Calculated properties

Task: estimate the r2SCAN result for monoclinic Sc$_{3}$Mg$_{12}$Si (P2$_{1}$/m).
Answer: compression modulus 44 GPa

Task: estimate the r²SCAN+D4 result for AgCuSb2S4 (P21/m).
Answer: compression modulus 48 GPa

Q: What does r2SCAN give for CsRbLiPO4 (Pnma)?
A: The compression modulus is 30 GPa.

Q: What does r2SCAN give for V11S16 (P-1)?
A: The compression modulus is 79 GPa.